DFT results

Task: estimate the DFT (r2SCAN) result for an Ag-for-Al substitution in Ru2Al3 [I4/mmm] (most favorable crystallographically distinct site) (remark: not checked against measurements).
Answer: heat of solution of silver (references: bulk Ag and bulk Al) 2.83 eV

Q: What does hybrid DFT (HSE06) give for a Mg-for-Zn substitution next to a Cu-for-Zn substitution in B4 ZnO (charge 0, spin 1/2, about C1 symmetry, nucleus: O with 1 Cu at 1.89 Å and 3 Zn at 1.99 Å, 1.89 Å from the atom with the most spin)?
A: The integrated p spin density inside the atomic PAW sphere is 0.079 electrons.